DFT results

crystal & symmetry & case & functional & remark & highest zone-center phonon frequency [cm⁻¹] \\
\hline
delafossite ScCuO2 & R-3m & -1.6% uniaxial strain along [1-100] & r²SCAN & without LO-TO splitting & 703 \\